DFT results

compound  case  functional  remark  ΔE‡ for the hop into a neighboring Cu vacancy [eV]
Mo on Cu's site in amorphous Cu50Zr50  mean over sites  r²SCAN  not checked against measurements; a learned potential made the glass; some hops end in hardly any well; only 2 sites gave a value; sites were chosen for an easy hop of the host's atom  0.93